First-principles data

dried a-SiO₂ slab with a free OH coverage of 1.4 nm⁻² and strained Si exposed at the surface, C atom (in C3H5O2; bonded to 2 H and 2 C) of reacted EtCOOH (split into C3H5O2 (on Si) and H (on O)), at a coverage of 0.69/nm² by r2SCAN ΔSCF on r2SCAN+rVV10 geometries (remark: its lab check passed, but had no case like this; one small patch, and a learned potential made the glass; the surface is metastable, as it has a lower form; other products may be lower) => BE(C 1s) relative to E_vac of the surface prior to adsorption (single-line experimental calibration) 291.46 eV